Simulation summary

compound, symmetry, system, method, remark, result
gas-phase reaction RuCl2(CO)3 + HI → RuClI(CO)3 + HCl, -, -, ωB97M-V//ωB97X-D3(BJ), -, Eckart-barrier tunneling enhancement factor at the highest saddle point at 100 °C 1; Eckart-barrier tunneling enhancement factor at the highest saddle point at 200 °C 1; Eckart-barrier tunneling enhancement factor at the highest saddle point at 300 °C 1; Eckart-barrier tunneling enhancement factor at the highest saddle point at 400 °C 1
the reaction Ru(acac)2(CO)2* → Ru(acac)2(CO)* + CO* on Ru(0001) precovered with 13.2 Al per nm², -, "1.59 nm² cell, acac: acetylacetonate", harmonic transition-state theory on rev-vdW-DF2, "this method missed its lab check on clean surfaces' barriers; the surface itself rearranges; the barrier may be far too high, as the path may not begin at the reactant's lowest pose; the search may have missed a lower arrangement of the layer; may be too fast, as any rise to the separated fragments isn't counted", log10 kf(200 °C) in s⁻¹ -3.1; log10 kf(300 °C) in s⁻¹ -0.2; log10 kf(400 °C) in s⁻¹ 1.8
regular Si-Si bond with added H and Cl near the interface of Si4O5N2 on Si(001), -, 1.0 Å into the Si from interface 1, r²SCAN, one site in one model; the defect moves or rebonds away from this site; not checked against measurements, "Eb (>0 bound, free-atom H and Cl reference), q = 0 conserved 4.96 eV; binding energy (positive if bound) relative to a free H atom and a free Cl atom (Fermi level at the VBM of Si) 4.96 eV; binding energy (positive if bound) relative to a free H atom and a free Cl atom (Fermi level at mid-gap of Si) 4.96 eV; binding energy (positive if bound) relative to a free H atom and a free Cl atom (Fermi level at the CBM of Si) 4.96 eV"
amorphous In-Ga-Zn-O (In:Ga:Zn = 2:1:3), -, "Zn atom (bonded to 4 O; 3.14 Å from the defect) at an O vacancy holding one H (charge -1; as H on metal; the missing O was bonded to 2 In and 1 Ga; nearest metals Ga at 2.0 Å, In at 2.4 Å, In at 2.4 Å, Zn at 3.1 Å and Ga at 3.1 Å)", r²SCAN, "not checked against measurements; a learned potential made the glass; it may ionize in a larger cell; metals trap two of the electrons, and in HSE06 such forms are almost never as stable as charge +1; includes a lasting rearrangement of the glass; without the cell's charged background, about 0.2 eV higher per unit of positive charge; with the core hole its sign may differ", initial-state Zn 1s core-level binding energy shift relative to the Zn average in the defect-free film -0.07 eV; initial-state ΔBE(Zn 1s) vs. the same atom without the defect -0.01 eV
amorphous In-Zn mixed oxide with a molar In-to-Zn ratio of 1:5, -, "O atom (bonded to 1 In and 3 Zn at 1.99 to 2.12 Å), defect-free, quenched sample 3", r²SCAN with semicore states, such values missed their lab check; a learned potential made the glass, ¹⁷O NMR quadrupolar coupling parameter C_Q 2.26 MHz
reaction Al(CH3)3* → Al(CH3)2* + CH3* on Al/Sc-terminated Al3Sc(111) precovered with 7.7 Br per nm², -, 1.16 nm² cell, rev-vdW-DF2, this method missed its lab check on clean surfaces' barriers; it binds differently on the clean surface, "change in transition-state energy from the clean surface, with both energies relative to the gas 2.08 eV"
gaseous ZrF, -, name: zirconium monofluoride, binary-encounter-Bethe (BEB) theory on G0W0 levels//ωB97X-D3(BJ), not checked against measurements; a ground state's spin is unsure, electron-impact ionisation rate coefficient for Maxwellian electrons at kT = 2 eV 2e-15 m³/s; electron-impact ionisation rate coefficient for Maxwellian electrons at kT = 3 eV 8.1e-15 m³/s; electron-impact ionisation rate coefficient for Maxwellian electrons at kT = 5 eV 2.9e-14 m³/s; electron-impact ionisation rate coefficient for Maxwellian electrons at kT = 10 eV 8.8e-14 m³/s
Σ43 (335)[1-10] symmetric tilt grain boundary in fcc Cu, -, "pulled along its normal at 0 K with the lateral lattice held, 44-site bicrystal 2.5 Å across at its narrowest with boundaries 12 Å apart, 450 eV cutoff, strain counted from the clean bicrystal's length", r²SCAN, the cell's two boundaries interact; not fully relaxed, "largest interstitial hole radius at 18% strain, measured to the nearest atom centre 2.7 Å; maximum relative lateral slip of neighbor atoms at 18% strain 1.2 Å"
Ni(111) (clean surface), -, "Co atom (in C6H5CoO; bonded to 6 C, and to 2 Ni of the surface) of the adsorbed product of the step CoCp(CO)2 → Co(C5H5)(CO)* + CO*, coverage 1.20 per nm²", r²SCAN+rVV10, the product may have lower forms, minimum Co–C bond length 1.79 Å; maximum bond distance r_max(Co–C) 2.10 Å; closest Co–Ni contact distance to the surface 2.27 Å; longest Co–Ni(surf) bond length 2.46 Å; height above the topmost non-hydrogen atom of the adsorbate-free surface 2.0 Å
(101) surface of α-cristobalite SiO2 with a single-silanol density of 4.9 nm⁻², -, "surface O atom (bonded to H and Si, and to Al of the adsorbate; 0.1 Å below the adsorbate-free surface's top heavy atom) beside the adsorbed product of the step O-AlEt2* → O-AlHEt* + CH2=CH2 (earlier: AlEt3 monomer binds at O-H and loses Et as C2H6), coverage 0.61 per nm²", r²SCAN on r²SCAN+rVV10 geometries, the product may have lower forms, net Bader charge of the oxygen atom in the ground state -1.52 e; atoms-in-molecules (AIM) charge on O with the core vacancy present and its charge counted -0.92 e
"GeH(SiH3)2-H + H2O2 + HF in water, oxidation at the Ge-H bond (cluster model of SiGe)", -, "3 further explicit waters, etchant at 1 mol/L, its parts already together, one-step oxidation", ωB97M-V/SMD//B3LYP-D4, "this method missed its lab check; B3LYP-D4 and ωB97M-V disagree, so the saddle may be misplaced; probably too high, as this functional overestimates saddles with a long O-O bond; ωB97M-V's barriers for Ge and SiGe are far above those from measured etch rates", ΔG‡ at 25 °C (maximum rise in G from the reactants or any prior minimum) 148.4 kJ/mol; log10 of the Eyring rate constant per bond (s⁻¹) at 25 °C and 1 M preassociated etchant -13.2
amorphous Ga-Zn mixed oxide with a molar Ga-to-Zn ratio of 1:2, -, "O atom (neighbours Zn at 1.85 Å (which has 3 O), Ga at 1.87 Å (4 O), Ga at 1.91 Å (4 O); 1.99 Å from the defect) at an O vacancy (charge +2; the missing O was bonded to 1 Ga and 2 Zn; nearest metals Zn at 1.8 Å, Ga at 1.9 Å, Zn at 2.2 Å, Ga at 3.1 Å and Zn at 3.4 Å)", r²SCAN ΔSCF, "not checked against measurements; a learned potential made the glass; includes a lasting rearrangement of the glass; without the cell's charged background, about 0.2 eV higher per unit of positive charge", O 1s core-level binding energy shift relative to the O average in the defect-free film 0.60 eV
unsupported (010) thin film of polar orthorhombic HfO2 (space group Pmn21) with a thickness of 6 metal-atom layers, -, "indexed on a 3.4 × 5.1 × 3.8 Å cell, with 1 H2O taken up on each face per 26 Å² cell", r²SCAN+rVV10, not checked against measurements, "CN_eff (cation layer 1 from the surface, two-face average) 6.5; CN_eff (cation layer 2 from the surface, two-face average) 6.4; CN_eff (cation layer 3 from the surface, two-face average) 6.7"
Ga dangling bond back-bonded to three N atoms near the interface of Si3N4 on the polar faces of GaN, -, "0.6 Å into the GaN from interface 1, the Ga face, (0001), of GaN against Si3N4, total charge 0, reaction: Ga• + HF → Ga-F + H", LC-ωPBE, "one path at one site in one model; the released atom ends up bonded, not free; an end point may not be fully relaxed; the start is hardly a minimum; not checked against measurements", energy change from the isolated neutral dangling bond and gaseous HF to the initial state 0.72 eV
Nb_i in amorphous Ta50N32O18, -, "relaxed from the largest voids, mean over sites", RPBE on r²SCAN geometries, not checked against measurements; a learned potential made the glass; the glass settled further at some sites, E_sol vs. bulk Nb 0.77 eV
unmodified tantalum (110), -, "ordered monolayer of the carboxylic acid C7H5F9O2 (R-COOH → RCOO* + ½ H2, R = 1H,1H,2H,2H-perfluorohexyl), 3.72 molecules per nm², 2 per cell", optB88-vdW on rev-vdW-DF2 geometries, "this kind of calculation missed its lab check; such changes were mostly too negative; noisy by about 0.05 eV; a carboxylate has bent over, and binds through its carbon too", ΔΦ 0.69 eV
MoC, P-6m2, "dissolved Ge, rich limits set by the pure elements or spontaneous vacancies, ignoring other compounds", optB86b-vdW on r²SCAN geometries, the same calculation in r2SCAN missed its lab check, "Q (V_C mechanism, equilibrium, Mo-rich, from the most stable site) 4.17 eV; C-rich equilibrium activation enthalpy of diffusion via V_C, with its most stable site as the zero of energy 4.62 eV"
monatomic chlorine adsorbed on the Si-terminated (112) facet of tetragonal-phase WSi2 after adsorption of 7.2 nitrogen atoms per square nanometer, -, 1.24 nm² cell, rev-vdW-DF2, the surface itself rearranges, "shortest Cl-Si distance (adsorbate Cl, surface Si) 2.07 Å"
As dangling bond (backed by two Ga and one Al) with Se in place of the As near the interface of Al2O3 on As-terminated GaAs(001), -, "1.0 Å into the GaAs from interface 2, the lower As-terminated (001) face of GaAs against Al2O3", HSE, one site in one model, "M_tot (spin) for charge state 0 0.00 μ_B; nearest-neighbor distance of the Se atom, to Ga, charge state 0 2.402 Å; IAO partial charge on Se (charge state 0) -0.27 e"
cubic Y2O3, "Ia-3, #206", "Al_Y-Al_Y, charge -1, spin 1/2, on the Y site with 6 O at a mean 2.28 Å and the Y site with 6 O at a mean 2.28 Å, about C1 symmetry, nucleus: Y with 6 O at 2.23 to 2.39 Å, 3.76 Å from the atom with the most spin", DD-PBE0 on HSE06 geometries, "hardly checked against measurements for such a metal; the orbital term is left out, and may be large; the isotropic part lacks core polarization", isotropic HFCC of ⁸⁹Y -42.0 MHz; axial component b of the ⁸⁹Y hyperfine tensor (where A∥ = a + 2b) -4.20 MHz
amorphous Ga-Zn oxide (Ga:Zn = 1:1), -, "Zn atom (bonded to 4 O at 1.94 to 2.03 Å), defect-free, quenched sample 5", r²SCAN with semicore states, "such values missed their lab check; a learned potential made the glass; the sign means little, as η is near 1", QCC C_Q for Zn-67 -17.4 MHz
bare NiAl(110), -, "ordered monolayer of the sulfonic acid C12H26O3S (R-SO3H → RSO3* + ½ H2, R = dodecyl), 4.33 molecules per nm², 1 per cell", BEEF-vdW on rev-vdW-DF2 geometries, this kind of calculation missed its lab check; such changes were mostly too negative, ΔΦ -1.33 eV
amorphous In-Ga-Zn oxide (In:Ga:Zn = 1:4:1), -, "O atom (bonded to 1 In and 2 Ga; 1.81 Å from the defect) at an O vacancy (charge 0; the missing O was bonded to 3 Ga; nearest metals Ga at 2.2 Å, Ga at 2.3 Å, Ga at 2.3 Å, Zn at 2.8 Å and Ga at 3.1 Å)", r²SCAN, not checked against measurements; a learned potential made the glass; includes a lasting rearrangement of the glass; with the core hole its sign may differ, initial-state O 1s core-level binding energy shift relative to the O average in the defect-free film 0.26 eV; initial-state ΔBE(O 1s) vs. the same atom without the defect 0.36 eV
amorphous In-Ga mixed oxide with a molar In-to-Ga ratio of 2:1, -, "In atom (bonded to 4 O and 1 H; to 5 O without the defect; 1.90 Å from the defect) at an O vacancy holding one H (charge -1; as H on metal; the missing O was bonded to 2 In and 1 Ga; nearest metals Ga at 1.8 Å, In at 2.0 Å, In at 2.4 Å, In at 3.4 Å and In at 3.5 Å)", HSE06 on r²SCAN geometries, "such values missed their lab check, which had only other elements; a learned potential made the glass; it may ionize in a larger cell; metals trap two of the electrons, and in HSE06 such forms are almost never as stable as charge +1; includes a lasting rearrangement of the glass", C_Q (e²qQ/h) of ¹¹⁵In 289 MHz